formula & symmetry & system & theory & strain normal to the (0001) plane [%] \\
\hline
Ca5As3H & P63/mcm & +2% biaxial strain in the (0001) plane & DFT-PBEsol & -1.149 \\
ordered Ta$_{0.2}$Nb$_{0.8}$P & P$\bar{6}$m2 & -2% (0001) biaxial strain & DFT-PBEsol & 1.544 \\
ordered Sn$_{0.125}$Si$_{0.375}$Ge$_{0.5}$ & P3m1 & +2.4% (0001) biaxial strain & DFT-PBE & -0.635 \\
Ba3SrNb2O9 & P63/mmc & -2.25% biaxial strain in the (0001) plane & DFT-r2SCAN & 1.982 \\